Simulation summary

| crystal | system | functional | total carbon spin population [electrons] | total chlorine spin population [electrons] | total silicon spin population [electrons] |
|---|---|---|---|---|---|
| 4H-SiC | (Vac(C)–Cl(C)) defect complex, 4H polytype, charge state +2, S = 1/2, both on quasi-cubic C sites, approximately C1 symmetry | hybrid DFT (HSE06) | 0.35 | 0.00 | 0.66 |